Calculated properties

[DFT-r2SCAN] Ir3Ge4 (R-3m): atomic volume = 16.7 Å^3/atom
[DFT-HSE06] CsAlSe2 (Immm), at 8 GPa: atomic volume = 26.2 Å^3/atom
[SevenNet-0 (machine-learned potential)] Ti4Ru (R-3m): atomic volume = 16.1 Å^3/atom
[DFT (LDA)] Sn2S3Se (Cm): atomic volume = 22.3 Å^3/atom